ZrP2 (zirconium diphosphide) in #140; r2SCAN; shear modulus μ: 88 GPa; elastic modulus (E): 217 GPa
B2CaMnO6 in #15; r2SCAN; shear modulus μ: 139 GPa; elastic modulus (E): 341 GPa
As2Mg2Te2Zn3 in #113; r2SCAN+rVV10; shear modulus μ: 20 GPa; elastic modulus (E): 52 GPa
NdOsSi3 in #107; r2SCAN; shear modulus μ: 69 GPa; elastic modulus (E): 175 GPa
Hf7NiO16 in #15; r2SCAN; shear modulus μ: 72 GPa; elastic modulus (E): 185 GPa
AlBeNi2 in #225; r2SCAN; shear modulus μ: 56 GPa; elastic modulus (E): 152 GPa
CdSTe4Zn4 in #44; r2SCAN+rVV10; shear modulus μ: 24 GPa; elastic modulus (E): 62 GPa
As3O15Ta2V in #9; r2SCAN+D4; shear modulus μ: 47 GPa; elastic modulus (E): 115 GPa
Na2NbO6Sb in #148; r2SCAN; shear modulus μ: 43 GPa; elastic modulus (E): 111 GPa
SnTa3 in #129; r2SCAN; shear modulus μ: 56 GPa; elastic modulus (E): 150 GPa
Li2LaSiN3 in C2/m; r2SCAN; shear modulus μ: 46 GPa; elastic modulus (E): 119 GPa
AcHO in #129; r2SCAN; shear modulus μ: 48 GPa; elastic modulus (E): 121 GPa
Mg5IrPt5Zn in Imm2; r2SCAN; shear modulus μ: 56 GPa; elastic modulus (E): 150 GPa
Sm3AlO6 in P21/c; r2SCAN+rVV10; shear modulus μ: 73 GPa; elastic modulus (E): 191 GPa
Cu2HfSi2 in #129; r2SCAN; shear modulus μ: 88 GPa; elastic modulus (E): 218 GPa
AlHfNi in #74; r2SCAN; shear modulus μ: 93 GPa; elastic modulus (E): 233 GPa
BiLa3O6 in #148; r2SCAN; shear modulus μ: 41 GPa; elastic modulus (E): 110 GPa
Na3O6SbZn2 in #12; r2SCAN; shear modulus μ: 63 GPa; elastic modulus (E): 159 GPa
LuInSe2 in R-3m; r2SCAN+rVV10; shear modulus μ: 27 GPa; elastic modulus (E): 67 GPa
domeykite (tricopper arsenide); r2SCAN; shear modulus μ: 42 GPa; elastic modulus (E): 113 GPa
Nb2S11Tl4 in #5; r2SCAN; shear modulus μ: 6 GPa; elastic modulus (E): 15 GPa
As14Be13MgSr7 in #143; r2SCAN; shear modulus μ: 48 GPa; elastic modulus (E): 117 GPa
CuLi2Mg2Rb3S5TeZn in #44; r2SCAN+rVV10; shear modulus μ: 19 GPa; elastic modulus (E): 48 GPa
Li2SrGeO4 (lithium strontium germanate) in #152; r2SCAN; shear modulus μ: 54 GPa; elastic modulus (E): 136 GPa